gaseous trimethyl(pyrrolidino)silane (SiMe3(NC4H8)), N atom (bonded to 2 C and Si), isolated molecule by r²SCAN+rVV10 → shortest bond length N-C 1.46 Å, longest bond length N-C 1.47 Å, bond length N-Si 1.72 Å
bare RuAl(110), N atom (bonded to 2 C and Zr, and to Ru of the surface; one of 2 alike) of intact adsorbed ZrCp(NMe2)3, coverage 1.00 per nm² by r²SCAN+rVV10 → shortest bond length N-C 1.46 Å, longest bond length N-C 1.47 Å, bond length N-Zr 2.22 Å, bond length N-Ru (to the surface) 2.21 Å, height above the adsorbate-free surface's top heavy atom 2.4 Å
hydroxylated α-cristobalite SiO2(101) (single silanols, 4.9 OH/nm²), N atom (in C6H17N2OZr; bonded to 2 C and Zr; one of 2 alike) of the adsorbed product of the step O-Zr(NEtMe)3* + H2O → O-Zr(NEtMe)2(OH)* + HNEtMe (earlier: Zr(NEtMe)4 binds at O-H and loses NEtMe as HNEtMe), coverage 0.61 per nm² by r²SCAN+rVV10 (remark: the product may have lower forms) → shortest bond length N-C 1.44 Å, longest bond length N-C 1.46 Å, bond length N-Zr 2.03 Å, height above the adsorbate-free surface's top heavy atom 2.6 Å
amorphous InGaZnO4 with 6.9 OH per nm², N atom (bonded to 2 C and Sn) of intact adsorbed Sn(NMe2)4, coverage 0.86 per nm² by r²SCAN+rVV10 (remark: one small patch, and a learned potential made the glass; the surface is metastable, as it has a lower form; at best metastable, as a reacted form is lower) → shortest bond length N-C 1.44 Å, longest bond length N-C 1.45 Å, bond length N-Sn 2.09 Å, height above the adsorbate-free surface's top heavy atom 2.8 Å
amorphous Al2O3 with 7.2 OH per nm², N atom (bonded to 2 C and Mo, and to Al of the surface) of intact adsorbed Mo(NMe2)4, coverage 0.90 per nm² by r²SCAN+rVV10 (remark: one small patch, and a learned potential made the glass; the surface is metastable, as it has a lower form; at best metastable, as a reacted form is lower) → shortest bond length N-C 1.47 Å, longest bond length N-C 1.48 Å, bond length N-Mo 2.18 Å, bond length N-Al (to the surface) 1.99 Å, height above the adsorbate-free surface's top heavy atom 0.1 Å
gaseous bis(1-dimethylamino-2-propoxo)nickel (Ni(dmap)2), N atom (bonded to 3 C and Ni; one of 2 alike), isolated molecule by r²SCAN+rVV10 → shortest bond length N-C 1.47 Å, longest bond length N-C 1.49 Å, bond length N-Ni 1.92 Å
bare Ru(0001), N atom (bonded to 2 C and Si, and to Ru of the surface; one of 2 alike) of intact adsorbed SiMe2(NMe2)2, coverage 0.99 per nm² by r²SCAN+rVV10 → shortest bond length N-C 1.48 Å, longest bond length N-C 1.49 Å, bond length N-Si 1.80 Å, bond length N-Ru (to the surface) 2.31 Å, height above the adsorbate-free surface's top heavy atom 2.4 Å
amorphous HfO2 with 6.7 OH per nm², N atom (bonded to 2 C, and to Hf of the surface) of intact adsorbed imidazole, coverage 0.84 per nm² by r²SCAN+rVV10 (remark: one small patch, and a learned potential made the glass) → shortest bond length N-C 1.32 Å, longest bond length N-C 1.38 Å, bond length N-Hf (to the surface) 2.45 Å, height above the adsorbate-free surface's top heavy atom -1.5 Å
bare Mo(110) surface, N atom (bonded to 2 C and Zr, and to Mo of the surface; one of 3 alike) of intact adsorbed Zr(NMe2)4, coverage 0.89 per nm² by r²SCAN+rVV10 → shortest bond length N-C 1.46 Å, longest bond length N-C 1.47 Å, bond length N-Zr 2.18 Å, bond length N-Mo (to the surface) 2.31 Å, height above the adsorbate-free surface's top heavy atom 2.4 Å
amorphous Si3N4 bearing 4.3 NH2 groups and 4.3 NH groups per square nanometer, N atom (bonded to 2 C and Ti; one of 3 alike) of intact adsorbed Ti(NMe2)4, coverage 0.86 per nm² by r²SCAN+rVV10 (remark: one small patch, and a learned potential made the glass; the surface is metastable, as it has a lower form; partly dissociated, with a bond stretched by over 18%; a bond of the surface opens) → shortest bond length N-C 1.44 Å, longest bond length N-C 1.45 Å, bond length N-Ti 1.91 Å, height above the adsorbate-free surface's top heavy atom 1.8 Å
bare Co(0001) surface, N atom (in C2H6N; bonded to 2 C, and to 2 Co of the surface) of the adsorbed product of the step SiMe3* → SiMe2* + Me* (earlier: SiMe3(NMe2) dissociates at its bond to NMe2), coverage 1.19 per nm² by r²SCAN+rVV10 (remark: the product may have lower forms) → shortest bond length N-C 1.46 Å, longest bond length N-C 1.47 Å, shortest bond length N-Co (to the surface) 1.99 Å, longest bond length N-Co (to the surface) 2.02 Å, height above the adsorbate-free surface's top heavy atom 1.8 Å
bare monoclinic ZrO2(-111), N atom (bonded to 2 C and Hf, and to Zr of the surface; one of 2 alike) of intact adsorbed HfCp(NMe2)3, coverage 0.75 per nm² by r²SCAN+rVV10 → shortest bond length N-C 1.46 Å, longest bond length N-C 1.47 Å, bond length N-Hf 2.29 Å, bond length N-Zr (to the surface) 2.33 Å, height above the adsorbate-free surface's top heavy atom 1.4 Å
bare W(110) surface, N atom (bonded to 2 C and Hf) of intact adsorbed Hf(NMe2)4, coverage 0.88 per nm² by r²SCAN+rVV10 (remark: at best metastable, as a reacted form is lower) → shortest bond length N-C 1.44 Å, longest bond length N-C 1.45 Å, bond length N-Hf 2.07 Å, height above the adsorbate-free surface's top heavy atom 4.7 Å
bare Rh(111), N atom (in C8H24N4Ta; bonded to 2 C and Ta, and to Rh of the surface; one of 2 alike) of reacted Ta(NMe2)5 (split into C8H24N4Ta (on Rh) and C2H6N (on Rh)), coverage 1.01 per nm² by r²SCAN+rVV10 (remark: other products may be lower) → shortest bond length N-C 1.46 Å, longest bond length N-C 1.47 Å, bond length N-Ta 2.34 Å, bond length N-Rh (to the surface) 2.09 Å, height above the adsorbate-free surface's top heavy atom 2.3 Å